Calculated properties

According to PBEsol, La<sub>2</sub>Ni<sub>8</sub>AlSi (space group Immm, #71) (remark: without LO-TO splitting) has a highest Γ-point phonon frequency of 366 cm^-1.
According to HSE06, CaZr<sub>2</sub>Ir<sub>2</sub> (space group I4/mmm, #139) has a calculated band gap of 0.00 eV.
At the HSE06 level, PbLaKSeTe<sub>2</sub> (space group Cmcm, #63) shows a calculated band gap of 1.31 eV.
According to r2SCAN, Cu2ZnPbTe4 (space group I-42m) (remark: metallic, and in good metals electrons carry most of the heat; the lattice part leaves out scattering by electrons, so may be too high) has a lowest Γ-point phonon frequency excluding acoustic modes (imaginary reported as negative) of 46.89 cm^-1, a mean phonon thermal conductivity κ<sub>ph</sub> at a temperature of 300 K of 5.970 W/m-K, a phonon thermal conductivity perpendicular to the c-axis at 300 K of 6.298 W/m-K, a lattice thermal conductivity κ<sub>L</sub> along c at 300 K of 5.314 W/m-K and an average κ<sub>L</sub> at 300 K (isotopically pure) of 6.062 W/m-K.
According to LDA, Sr<sub>2</sub>Ir<sub>2</sub>GaSi (space group P4mm, #99) (in the Sr<sub>2</sub>Ir<sub>2</sub>GaGe lattice) has a calculated band gap of 0.00 eV.
At the r2SCAN level, BePbSb<sub>2</sub> (space group I-42d, #122) (-1% biaxial strain parallel to (100)) shows a lattice constant c of 12.27 Å, a theoretical density of 6.576 g cm⁻³, a mean nearest-neighbor separation of 2.567 Å, a min. Sb–1NN distance of 2.453 Å, a distance from Sb to its farthest first-shell neighbor of 2.454 Å and an ε<sub>⊥</sub> (normal to the (100) plane) of 0.913 %.
According to r2SCAN, BaAg<sub>2</sub>O<sub>2</sub> (space group I4<sub>1</sub>/amd, #141) has a formation energy per atom of -1.28 eV/atom.
At the revTPSS level, NiRhPt4Al6 (space group I4/mmm) shows an average DOS within approximately ±0.4 eV of the Fermi level of 0.369 states/eV per atom.
At the LDA level, PbAl2Si2O8 (space group P-3) shows an average electron effective mass of 0.61 m₀.
According to HSE06, Sr3Ag2Mg2P4 (space group P-3m1) has a calculated band gap of 0.85 eV.
According to r2SCAN, SiO<sub>2</sub> (space group Cc, #9) (+1.6% biaxial strain parallel to (010)) has a distance from Si to its farthest first-shell neighbor of 1.614 Å.
At the r2SCAN level, Mg<sub>2</sub>HfTiO<sub>6</sub> (space group R3, #146) (ε_[0001] = +0.75%, uniaxial) shows a mean lateral strain ε<sub>lat</sub> of -0.171 %.
According to r2SCANh, SbSeBr (space group P6<sub>3</sub>mc, #186) has a calculated band gap of 1.40 eV. When SbSeBr (Pnma) is measured, the band gap is 1.92 eV (single crystal, photoconductivity spectrum).
According to r2SCAN, monoclinic Ba<sub>2</sub>BiTaO<sub>6</sub> (ε_[001] = +2%, uniaxial) has a static dielectric constant κ of 160.0.
At the r2SCAN level, Li<sub>4</sub>Se<sub>3</sub>S (space group P3m1, #156) (strained +5.4% in shear between [0001] and [11-20]) shows an energy difference ΔE with respect to the unstrained lattice of 1.195 meV/atom and a shear stress component of 0.371 GPa.
According to PET-MAD-S 1.6 (machine-learned potential), Hf<sub>2</sub>ZnGa<sub>3</sub> (space group R-3m, #166) has an arithmetic mean of the Voigt and Reuss shear moduli of 79.32 GPa, a Hill-averaged Young's modulus of 191.9 GPa, a second-order elastic constant C<sub>11</sub> of 205.4 GPa, a second-order elastic constant C<sub>12</sub> of 44.56 GPa, a second-order elastic constant C<sub>13</sub> of 65.03 GPa and a second-order elastic constant C<sub>33</sub> of 237.4 GPa.
According to r2SCAN, In<sub>3</sub>AlAs<sub>3</sub>Sb (space group Pmm2, #25) (under an applied pressure of 0.5 GPa) has a V/N of 28.2 Å^3/atom.
At the MEAM (force field) level, D022 VNi3 (space group I4/mmm) (+1.6% uniaxial strain along [001], other dimensions held) (remark: without LO-TO splitting) shows a highest Γ-point phonon frequency of 414 cm^-1.
According to r2SCAN, Tl<sub>2</sub>GeSeTe (space group P2<sub>1</sub>/m, #11) (remark: without LO-TO splitting) has a highest Γ-point phonon frequency of 229 cm^-1.
According to r2SCAN, Cu<sub>3</sub>In<sub>4</sub> (space group R-3m, #166) has a formation energy per atom of 0.04 eV/atom.
At the HSE06 level, Pd<sub>2</sub>Si<sub>3</sub> (space group P6<sub>3</sub>/mmc, #194) shows an average DOS within approximately ±0.2 eV of the Fermi level of 0.215 states/eV per atom.
According to G0W0+BSE, ZnAlInTiO<sub>6</sub> (space group R3, #146) has an E<sub>B</sub> of the lowest-lying direct exciton of 0.736 eV, a first bright exciton energy E<sub>X</sub> of 4.046 eV and a 589 nm refractive index with excitonic contributions included of 2.121.
At the LDA level, B<sub>2</sub>NSb (space group R3m, #160) shows a V/N of 11.6 Å^3/atom.
At the PBEsol level, Cd5STe4 (space group Imm2) shows a formation energy per atom of -0.42 eV/atom.